First-principles data

formula, space group, case, method, remark, result
Cu, "Fm-3m, no. 225", "cobalt atoms randomly occupying copper lattice sites, defect-to-lattice-site ratio 12.0:100, initial spin moments aligned parallel, no thermal displacements, directional average, majority and minority spin channels as parallel resistors", PBEsol + Kubo-Greenwood, spin mixing could raise it severalfold; functionals differ widely on it; from only two cells, residual electrical resistivity 7.3 μΩ-cm; residual resistivity per unit defect concentration 0.61 μΩ cm per % of sites
amorphous solid W30Si45N25, -, "melt-quenched, static structure", LDA + Kubo-Greenwood on PBEsol geometries, "the same calculation in r2SCAN missed its lab check on glasses; the true value may be far higher, owing to localization; glasses richer in Si come out far too low; quenched so fast that a real film may be bonded otherwise; not fully relaxed; a learned potential made the glass", ρ0 380 μΩ-cm
intermetallic NiAl, "Pm-3m, no. 221", "chlorine atoms randomly occupying nickel lattice sites, 12% of Ni sites, equivalent to 6.1 per 100 total lattice sites, no thermal vibrations, isotropic average", r2SCAN + Kubo-Greenwood on PBEsol geometries, many defects may have changed form on relaxing, residual electrical resistivity 101 μΩ-cm; residual resistivity per unit defect concentration 16 μΩ cm per % of sites
nickel silicide (NiSi), "Pnma, no. 62", "antimony atoms randomly occupying silicon lattice sites, 24% of Si sites, equivalent to 12.0 per 100 total lattice sites, no thermal vibrations, isotropic average", r2SCAN + Kubo-Greenwood on PBEsol geometries, "a cell changed shape, which a film might not allow", residual electrical resistivity 53.1 μΩ-cm; residual resistivity per unit defect concentration 4.4 μΩ cm per % of sites
intermetallic Al2La, "Fd-3m, no. 227", "aluminum atoms randomly occupying lanthanum lattice sites, 18% of La sites, equivalent to 5.9 per 100 total lattice sites, no thermal vibrations, isotropic average", LDA + Kubo-Greenwood on PBEsol geometries, -, residual electrical resistivity 90.8 μΩ-cm; residual resistivity per unit defect concentration 15 μΩ cm per % of sites
Ir, "Fm-3m, no. 225", "tantalum atoms randomly occupying iridium lattice sites, N_defects/N_sites = 12.0/100, static ions, directional average", r2SCAN + Kubo-Greenwood on PBEsol geometries, "spin-orbit coupling, which is left out, would probably raise it", residual electrical resistivity 39.1 μΩ-cm; residual resistivity per unit defect concentration 3.3 μΩ cm per % of sites
titanium silicide (TiSi2), "Fddd, no. 70", "silver atoms randomly occupying titanium lattice sites, 19% of Ti sites, equivalent to 6.2 per 100 total lattice sites, no thermal vibrations, isotropic average", r2SCAN + Kubo-Greenwood on PBEsol geometries, -, residual electrical resistivity 176 μΩ-cm; residual resistivity per unit defect concentration 28 μΩ cm per % of sites
nickel silicide (NiSi2), "Fm-3m, no. 225", "copper atoms randomly occupying silicon lattice sites, 4% of Si sites, equivalent to 2.9 per 100 total lattice sites, no thermal vibrations, isotropic average", LDA + Kubo-Greenwood on PBEsol geometries, the extrapolation to zero broadening is over 20% unsure, residual electrical resistivity 14.7 μΩ-cm; residual resistivity per unit defect concentration 5.1 μΩ cm per % of sites
Mo, "Im-3m, no. 229", "copper atoms randomly occupying molybdenum lattice sites, N_defects/N_sites = 3.0/100, static ions, directional average", r2SCAN + Kubo-Greenwood on PBEsol geometries, -, residual electrical resistivity 19.3 μΩ-cm; residual resistivity per unit defect concentration 6.4 μΩ cm per % of sites
titanium nitride (TiN), "Fm-3m, no. 225", "molybdenum atoms randomly occupying titanium lattice sites, 24% of Ti sites, equivalent to 12.0 per 100 total lattice sites, no thermal vibrations, isotropic average", PBEsol + Kubo-Greenwood, -, residual electrical resistivity 104 μΩ-cm; residual resistivity per unit defect concentration 8.7 μΩ cm per % of sites
amorphous solid Ni54Al36O10, -, "melt-quenched, static structure", LDA + Kubo-Greenwood on PBEsol geometries, "the same calculation in r2SCAN missed its lab check on glasses; its elements have begun to separate, so it may depend on the cell's size; a learned potential made the glass", ρ0 119 μΩ-cm
W, "Im-3m, no. 229", "nickel atoms randomly occupying tungsten lattice sites, N_defects/N_sites = 3.0/100, static ions, directional average", PBEsol + Kubo-Greenwood, -, residual electrical resistivity 20.8 μΩ-cm; residual resistivity per unit defect concentration 6.9 μΩ cm per % of sites
intermetallic Al3Ti, "I4/mmm, no. 139", "randomly distributed N interstitials, D0_22 phase, defect concentration 6.2 per 100 lattice sites, no lattice vibrations, isotropic average", PBEsol + Kubo-Greenwood, not checked against measurements, residual electrical resistivity 110 μΩ-cm; residual resistivity per unit defect concentration 18 μΩ cm per % of sites
cobalt silicide (CoSi2), "Fm-3m, no. 225", "aluminum atoms randomly occupying silicon lattice sites, 18% of Si sites, equivalent to 12.1 per 100 total lattice sites, no thermal vibrations, isotropic average", r2SCAN + Kubo-Greenwood on PBEsol geometries, -, residual electrical resistivity 14.5 μΩ-cm; residual resistivity per unit defect concentration 1.2 μΩ cm per % of sites
lutetium silicide (LuSi), "Cmcm, no. 63", "antisite mixing between the sublattices, LRO parameter 0.75, ordered = 1, random = 0, no phonons, orientation-averaged", r2SCAN + Kubo-Greenwood on PBEsol geometries, "not checked against measurements; the lattice partly rebuilt itself on relaxing; a cell changed shape, which a film might not allow; not fully relaxed", residual electrical resistivity 202 μΩ-cm
amorphous solid W54Si36C10, -, "melt-quenched, static structure", LDA + Kubo-Greenwood on PBEsol geometries, the same calculation in r2SCAN missed its lab check on glasses; a learned potential made the glass, ρ0 194 μΩ-cm
Rh, Fm-3m, "randomly placed Ti atoms on Rh sites, 2.9 per 100 lattice sites, atoms at rest, averaged over directions", LDA + Kubo-Greenwood on PBEsol geometries, -, residual electrical resistivity 7.9 μΩ-cm; residual resistivity per unit defect concentration 2.7 μΩ cm per % of sites
intermetallic Al3Sc, "Pm-3m, no. 221", "tungsten atoms randomly occupying aluminum lattice sites, 16% of Al sites, equivalent to 12.0 per 100 total lattice sites, no thermal vibrations, isotropic average", LDA + Kubo-Greenwood on PBEsol geometries, -, residual electrical resistivity 162 μΩ-cm; residual resistivity per unit defect concentration 13 μΩ cm per % of sites
amorphous solid W48Si12C40, -, "melt-quenched, static structure", LDA + Kubo-Greenwood on PBEsol geometries, the same calculation in r2SCAN missed its lab check on glasses; some light atoms bonded to each other; a learned potential made the glass, ρ0 176 μΩ-cm
amorphous solid Ni30Al45O25, -, "melt-quenched, static structure", PBEsol + Kubo-Greenwood, "the same calculation in r2SCAN missed its lab check on glasses; its elements have begun to separate, so it may depend on the cell's size; a learned potential made the glass", ρ0 250 μΩ-cm
amorphous solid Ru65Zr35, -, "melt-quenched, static structure", LDA + Kubo-Greenwood on PBEsol geometries, the same calculation in r2SCAN missed its lab check on glasses; a learned potential made the glass, ρ0 126 μΩ-cm
intermetallic CuAl2, "I4/mcm, no. 140", "gallium atoms randomly occupying aluminum lattice sites, 37% of Al sites, equivalent to 24.8 per 100 total lattice sites, no thermal vibrations, isotropic average", LDA + Kubo-Greenwood on PBEsol geometries, "may be somewhat high, as the method gives the perfect crystal a resistivity too", residual electrical resistivity 3.9 μΩ-cm; residual resistivity per unit defect concentration 0.16 μΩ cm per % of sites
Ru, P63/mmc, "randomly placed Re atoms on Ru sites, 25.0 per 100 lattice sites, atoms at rest, averaged over directions", LDA + Kubo-Greenwood on PBEsol geometries, -, residual electrical resistivity 12.7 μΩ-cm; residual resistivity per unit defect concentration 0.51 μΩ cm per % of sites
calcium silicide (CaSi2), "R-3m, no. 166", "silicon atoms randomly occupying calcium lattice sites, 18% of Ca sites, equivalent to 6.1 per 100 total lattice sites, no thermal vibrations, isotropic average", LDA + Kubo-Greenwood on PBEsol geometries, "the true value may be far higher, owing to localization; many defects may have changed form on relaxing; not fully relaxed", residual electrical resistivity 246 μΩ-cm; residual resistivity per unit defect concentration 41 μΩ cm per % of sites
Al, "Fm-3m, no. 225", "molybdenum atoms randomly occupying aluminum lattice sites, N_defects/N_sites = 5.8/100, static ions, directional average", PBEsol + Kubo-Greenwood, -, residual electrical resistivity 45.4 μΩ-cm; residual resistivity per unit defect concentration 7.9 μΩ cm per % of sites